Calculated properties

r²SCAN with HSE06 band edges run on MgO2Zn (space group Pmc2_1, #26), boron interstitial, chemically ordered alloy (remark: a lower state may be missing) finished: zero phonon line (hole capture at charge +1) = 2.35 eV, relaxation energy (hole capture at charge +1) = 1.37 eV, emission width at 300 K (hole capture at charge +1) = 0.74 eV
PBE0-D3(BJ)/SMD//B3LYP-D4 run on oxidation of Si(OH)3-H at the Si-H bond by aqueous H2O2 in the presence of HCl, nonconcerted oxidation, 3 additional explicit H₂O, 1 M preformed etchant complex (remark: this method missed its lab check; the change with temperature is unreliable) finished: log10 of the Eyring rate per bond in s⁻¹ (80 °C, 1 mol/L of preassociated etchant) = -2.9
r²SCAN+rVV10 run on layered hexagonal phase of AlN containing lithium at 4.17% and silicon at 8.33% of the cation sites, constrained to stay flat, unstressed, disorder represented by a single Al42Si4Li2N48 quasirandom cell (remark: not checked against measurements) finished: lattice constant a = 3.281 Å, lattice constant c = 4.120 Å
DD-r²SCAN run on β-silicon nitride, pair made of a germanium dopant on a silicon site and a phosphorus dopant on a silicon site, most stable configuration of each charge state (remark: not checked against measurements) finished: lowest principal value of the elastic dipole (positive if it expands the crystal) (charge -1, Fermi level at the valence band top) = 0.7 eV, middle principal value of the elastic dipole (positive if it expands the crystal) (charge -1, Fermi level at the valence band top) = 10.1 eV, highest principal value of the elastic dipole (positive if it expands the crystal) (charge -1, Fermi level at the valence band top) = 17.2 eV
HSE06 run on substitutional N on the O site in an a-HfO2/a-SiO2 stack between TiN(001) electrodes with an excess of 1.7 O per nm², 5.0 Å from the electrode's outer plane at interface 1 (with the amorphous HfO2), in the amorphous HfO2, at a site bonded to 4 Hf, 8.6×10¹³ per cm² (remark: one site in one model) finished: charge state at the electrode's Fermi level = -1 e, number of Bader electrons that the electrode gains from the defect = -0.44, length of the N atom's shortest bond, to Hf = 2.180 Å, Bader charge of the N atom = -1.81 e
HSE06 ΔSCF on r²SCAN+rVV10 geometries run on α-cristobalite SiO2(101) surface with 4.9 single silanol groups per nm², C atom (in C2H7GaN; bonded to 3 H and C) of the adsorbed product of the step O-GaEt2* + NH3 → O-GaEt(NH2)* + C2H6 (earlier: GaEt3 binds at O-H and loses Et as C2H6), coverage 0.61 × 10¹⁴ cm⁻² (remark: not checked against measurements; the product may have lower forms) finished: core-level C 1s binding-energy shift (relative to C bonded to 3 H and C in gaseous GaEt3) = 0.00 eV
detailed balance with unit sticking on RPBE//rev-vdW-DF2 run on AlCpI2 adsorbed on Al-terminated NiAl(100) (remark: the same calculation in rev-vdW-DF2 missed its lab check on binding energies; an adsorbate's ring lies on the surface, and has nearly left its metal) finished: log10 of the desorption rate constant in s⁻¹ (200 °C) = 0.3, log10 of the desorption rate constant in s⁻¹ (300 °C) = 3.7, log10 of the desorption rate constant in s⁻¹ (400 °C) = 6.0
harmonic transition-state theory on r²SCAN+rVV10//rev-vdW-DF2 run on reaction Ru(C6H6)(chd)* → Ru(C6H6)* + chd* on Al-terminated RuAl(100) precovered with 1.2 chd per nm², 1.61 nm² cell, chd: 1,3-cyclohexadiene (remark: the same calculation in rev-vdW-DF2 missed its lab check on clean surfaces' barriers; no saddle, and the path may rise further; may be too fast, as any rise to the separated fragments isn't counted) finished: log10 of the forward rate constant in s⁻¹ (200 °C) = -25.0, log10 of the forward rate constant in s⁻¹ (300 °C) = -18.5, log10 of the forward rate constant in s⁻¹ (400 °C) = -14.0, log10 of the reaction probability per collision from the gas (300 °C, if the layer doesn't block it) = -28.9
r2SCAN run on WN (space group Pm-3m), S trapped at a vacancy of N (remark: not checked against measurements; the lowest interstitial has a host atom off its site, which may take a high barrier to reach; in the undisturbed crystal it would dissolve less, bind to vacancies more strongly and perhaps move faster) finished: log10 of the vacancies per host atom needed to trap half of the S (100 °C) = -44.5, log10 of the vacancies per host atom needed to trap half of the S (400 °C) = -24.5, log10 of the vacancies per host atom needed to trap half of the S (800 °C) = -15.2
PBEsol on r²SCAN geometries run on AlSc (space group Pm-3m, #221), vacancy-assisted ruthenium migration, substituting for Al, as a complex with a vacant Al site (remark: not checked against measurements; the whole cell distorts, so it may depend on the cell's size; an upper bound; activation energies built on it missed their lab check) finished: migration barrier (in all three dimensions) = 2.74 eV, top of the highest hop in which the guest moves (above the lowest guest-vacancy pair) = 2.57 eV
r²SCAN+rVV10 run on hydroxylated α-Al2O3(0001) surface with 15.3 bridging OH groups per nm², band of the O-H stretch of hydrogen-bonded OH bonded to three Al (one mode per cell) at the reacting site after the step O-SiMe3* + Al2Me6 → O-Al2Me5* + SiMe4 (earlier: SiMe3(NMe2) binds at O-H and loses NMe2 as HNMe2), in-plane cell area of 1.4 nm² (remark: such values missed their lab check in r2SCAN+rVV10; the product may have lower forms; rough for a hydrogen-bonded group) finished: anharmonic wavenumber (Morse estimate) = 2952 cm-1
HSE06 on r²SCAN geometries run on AlP (F-43m) with C on 6.25% of the P sites (1.5×10²¹ cm⁻³), periodic array of neutral dopants, at the undoped r2SCAN lattice, no spin-orbit coupling (remark: not checked against measurements) finished: number of free holes per dopant = 1, theoretical band gap of the undoped host = 2.284 eV
RPBE//rev-vdW-DF2 run on reaction Cu(CF3C(O)CC(CF3)O)(hfac)* → Cu(hfac)* + CF3C(O)CC(CF3)O* on Al/Cu-terminated η2-CuAl(001) (axes b < c < a), hfac: hexafluoroacetylacetonate (remark: only an estimate, as no saddle converged) finished: activation barrier from the adsorbed reactant = 0.83 eV
optB86b-vdW on r²SCAN geometries run on AlOs (space group Pm-3m, #221), lithium dopant on an osmium site (remark: not checked against measurements) finished: solution energy (against bulk Li and bulk Os) = 0.34 eV
HSE06 run on IGZO (space group P2/m, #10), pair made of a silicon dopant on a gallium site and a missing indium atom, cation-ordered structure, In site coordinated by 6 O, average distance 2.19 Å, total magnetic moment 1 μB for q = -1 and 0 μB for q = -2 (remark: such barriers missed their lab check, and real ones can be far lower) finished: classical capture barrier from the configuration-coordinate curves (electron capture at charge -1) = 0.05 eV
r²SCAN+rVV10 run on (La, W) co-doped monoclinic Hf0.5Zr0.5O2 (P21/c) with 6.25% La and 3.12% W on the cation sites, unstressed, disorder represented by a single Zr15Hf14La2WO64 quasirandom cell finished: mean static permittivity (at fixed strain) = 20.2, lowest principal static permittivity (at fixed strain) = 16.2, middle principal static permittivity (at fixed strain) = 21.2, highest principal static permittivity (at fixed strain) = 23.1
harmonic transition-state theory on rev-vdW-DF2 run on the reaction SiH3CH3* → CH3* + SiH3* on Ru/Si-terminated CsCl-type RuSi(110) precovered with 3.1 PF3 per nm², 0.97 nm² cell (remark: this method missed its lab check on clean surfaces' barriers; it may split as it lands; the surface itself rearranges) finished: log10 of the forward rate constant in s⁻¹ (200 °C) = -0.1, log10 of the forward rate constant in s⁻¹ (300 °C) = 2.1, log10 of the forward rate constant in s⁻¹ (400 °C) = 3.7
HSE06//r²SCAN+rVV10 run on initially bare α-MoO3(010) slab carrying 3.1 adsorbed HCl per nm², surface area of 1.29 nm² per cell (remark: a rebuilt layer, which a real surface needn't reach; the slab may be too thin) finished: highest occupied level of the slab's upper half (relative to vacuum) = -8.60 eV, lowest unoccupied level of the slab's upper half (relative to vacuum) = -6.07 eV
r2SCAN run on amorphous In-Zn mixed oxide with a molar In-to-Zn ratio of 1:3, 11 non-hydroxyl O atoms (those within 4 Å of the defect) at interstitial H (charge -1; as a hydroxyl; nearest metals In at 2.4 Å, In at 2.5 Å, Zn at 2.6 Å, Zn at 2.8 Å and In at 3.0 Å) (remark: not checked against measurements; a learned potential made the glass; it may ionize in a larger cell; metals trap two of the electrons, and in HSE06 such forms are almost never as stable as charge +1; without the cell's charged background, about 0.2 eV higher per unit of positive charge) finished: mean initial-state O 1s binding-energy shift (relative to the same atoms without the defect) = -0.03 eV
r2SCAN run on amorphous In-Ga mixed oxide with a molar In-to-Ga ratio of 1:2, Ga atom (bonded to 5 O; 2.43 Å from the defect) at interstitial H (charge -1; as a hydroxyl; nearest metals Ga at 2.3 Å, Ga at 2.4 Å, Ga at 2.6 Å, Ga at 3.0 Å and In at 3.3 Å) (remark: not checked against measurements; a learned potential made the glass; metals trap two of the electrons, and in HSE06 such forms are almost never as stable as charge +1; without the cell's charged background, about 0.2 eV higher per unit of positive charge; with the core hole its sign may differ) finished: initial-state Ga 1s binding-energy shift (relative to its element's mean in the defect-free film) = 0.14 eV, initial-state Ga 1s binding-energy shift (relative to the same atom without the defect) = 0.27 eV
RPBE run on Ge_2Si≡Ge• near SiO2 on relaxed Si0.25Ge0.75(001), 0.5 Å into the Si0.25Ge0.75 from interface 2, total charge 0, reaction: Ge• + NH3 → Ge-NH2 + H (remark: one path at one site in one model; the bonds that change differ from those named; the released atom ends up bonded, not free; the reactants have a lower arrangement; not checked against measurements) finished: energy of the initial state relative to the neutral dangling bond alone and NH3 in the gas = 0.51 eV
HISS run on monoclinic zirconium dioxide, iridium dopant on a zirconium site, μ_tot(q = +1) = 2 μB, μ_tot(q = 0) = 1 μB (remark: the spin is unsure; the host also self-traps holes; such barriers missed their lab check, and real ones can be far lower) finished: Marcus capture barrier (hole capture at charge 0) = 0.35 eV
r²SCAN+rVV10 run on tetragonal (P4mm) BaTiO3(001) sandwiched between short-circuited Pt(001) electrodes, 17 cation monolayers, BaO terminal planes, fcc Pt electrodes at the film's in-plane lattice, atomically sharp monodomain model, top-interface terminating cations all swapped for La, P↓ (away from the top interface) (remark: not checked against measurements) finished: shift of the top interface's electron barrier from the stoichiometric interface's = 0.41 eV
PBEsol run on Ta at the coincidence interface of Rh(111) with O-terminated α-quartz SiO2(0001), one solute atom per 0.81 nm², matched at 13:4 surface cells, rotated by 13.9°, SiO2 strained by -1.5% and -1.5% (remark: not checked against measurements; an idealized interface, with no sites tried inside the SiO2; may depend strongly on the coverage) finished: segregation energy from a substitutional site in bulk Rh (negative if bound) (most stable site) = -2.25 eV
r2SCAN run on interstitial O near the a-HfO2/a-Al2O3 interface, 1.9 Å into the amorphous Al2O3 from interface 1, bonded to 1 Al + 2 Hf at charge +2, bonded to 2 Al + 1 Hf at charge -2, Fermi level at the VBM of amorphous HfO2, against O2 molecules (remark: one site in one model; the defect moves or rebonds away from this site; its depth differs with its charge; not checked against measurements) finished: formation energy (charge -1) = 2.32 eV
HSE06 ΔSCF on r²SCAN+rVV10 geometries run on clean Si(100)-p(2×2) with buckled dimers, I atom (bonded to Ti, and to Si of the surface; one of 3 alike) of intact adsorbed TiI4, coverage 0.85 × 10¹⁴ cm⁻² (remark: its lab check passed, but had no case like this; at best metastable, as a reacted form is lower; less sure, as electrons probably drifted into a level that the hole pulls down) finished: core-level I 3d5/2 binding energy (from the vacuum level of the adsorbate-free surface, calibrated to one measured line) = 625.15 eV
HSE06 run on In on Hf's site near the interface of amorphous HfO2 on amorphous In2O3, 5.4 Å into the amorphous HfO2 from interface 1, at a site bonded to 7 O (remark: one site in one model; includes a wider rearrangement of the stack; involves a charge at which the stack's own anions bond to each other; this method missed its lab check) finished: transition level above valence band of amorphous In2O3 (+1/-1) = 1.12 eV, transition level below conduction band of amorphous In2O3 (+1/-1) = 0.92 eV, transition level above valence band of amorphous HfO2 (+1/-1) = 1.38 eV, transition level below conduction band of amorphous HfO2 (+1/-1) = 4.17 eV
harmonic transition-state theory on optB88-vdW//rev-vdW-DF2 run on reaction Hf(MeCp)2(NH2)* → Hf(MeCp)(NH2)* + (MeCp)* on Hf/N-terminated HfN(100) (remark: the same calculation in rev-vdW-DF2 missed its lab check on barriers; only an estimate, as no saddle converged) finished: log10 of the forward rate constant in s⁻¹ (200 °C) = 12.5, log10 of the forward rate constant in s⁻¹ (300 °C) = 12.7, log10 of the forward rate constant in s⁻¹ (400 °C) = 12.9, log10 of the backward rate constant in s⁻¹ (300 °C, per site at unit coverages) = 5.1
r2SCAN run on non-crystalline In–Ga–Zn oxide with [In]:[Ga]:[Zn] = 2:1:3, O atom (bonded to 1 In, 1 Ga and 2 Zn; 3.05 Å from the defect) at interstitial H (charge -1; as a hydroxyl; nearest metals Zn at 2.3 Å, In at 2.5 Å, Zn at 2.6 Å, In at 2.8 Å and In at 2.8 Å) (remark: not checked against measurements; a learned potential made the glass; it may ionize in a larger cell; metals trap two of the electrons, and in HSE06 such forms are almost never as stable as charge +1; without the cell's charged background, about 0.2 eV higher per unit of positive charge; with the core hole its sign may differ) finished: initial-state O 1s binding-energy shift (relative to its element's mean in the defect-free film) = 0.31 eV, initial-state O 1s binding-energy shift (relative to the same atom without the defect) = 0.10 eV
DD-PBE0 run on O_i defect in amorphous In-Ga-Zn oxide, cation ratio In:Ga:Zn = 1:2:1, at a site where it rests at charge 0 as a peroxide ion, with O bonded to In at 2.11 Å, In at 2.21 Å, and O bonded to Zn at 2.03 Å, Zn at 2.21 Å, In at 2.25 Å (remark: a learned potential made the glass; not checked against measurements, and a related check on crystals missed; one site in one model) finished: transition level below conduction band (0/-2) = 1.21 eV, transition level above valence band (0/-2) = 2.63 eV
DD-r²SCAN run on A-lanthana, nitrogen dopant on an oxygen site, total magnetic moment 1 μB for q = +6 and 0 μB for q = +5, metastable configuration at q = +5 (remark: it has rearranged away from the named sites; one charge is never the lowest (negative U); an unsure charge correction; from an extrapolated curve; such values missed their lab check) finished: relaxation energy (charge +6, from the geometry of charge +5) = 1.56 eV, Huang Rhys factor (charge +6, from the geometry of charge +5) = 42
HSE06 (partly with r²SCAN force constants) + T-matrix run on rutile GeO2 (space group P42/mnm), W on Ge's site, charge +1, 1 unpaired electron (remark: not checked against measurements; the defect's scattering is probably a little low; a charged defect's resonance can depend on the cell's size; leaves out scattering by the defect's spin or reorientation) finished: lowest resonant phonon-scattering frequency (sharp or broad, from the scattering phase shifts) = 3.8 THz